{"formula": "amorphous InGaZnO4 with 6.9 OH per nm²", "case": "N atom (in C4H12N2Sn; bonded to 2 C and Sn; one of 2 alike) of the adsorbed product of the step O-H* + O-Sn(NMe2)3* → (O)2Sn(NMe2)2* + HNMe2 (earlier: Sn(NMe2)4 binds at O-H and loses NMe2 as HNMe2), coverage 0.86 per nm²", "xc": "HSE06 ΔSCF on r2SCAN+rVV10 geometries", "remark": "its lab check passed, but had no case like this; one small patch, and a learned potential made the glass; the surface is metastable, as it has a lower form; the product may have lower forms", "N 1s binding energy (referenced to the vacuum level of the adsorbate-free surface, calibrated to one measured line) [eV]": 402.46}
{"formula": "β-Si₃N₄ (0001) facet functionalized with NH₂ at 6.0/nm² and NH at 6.0/nm²", "case": "N atom (in C4H13N2Si; bonded to 2 H and Si) of the adsorbed product of the step N-SiH2(NEt2)* + NH2 → N-SiH(NH2)(NEt2)* + H (earlier: SiH2(NEt2)2 binds at N-H and loses NEt2 as HNEt2), coverage 0.67 × 10¹⁴ cm⁻²", "xc": "r2SCAN ΔSCF on r2SCAN+rVV10 geometries", "remark": "its lab check passed, but had no case like this; the product may have lower forms", "N 1s binding energy (referenced to the vacuum level of the adsorbate-free surface, calibrated to one measured line) [eV]": 402.70, "ΔEB(N 1s) relative to the substrate line [eV]": 2.28, "initial-state N 1s chemical shift referenced to the substrate signal [eV]": 1.04, "core-hole screening contribution to the N 1s BE shift relative to the substrate signal [eV]": 1.24}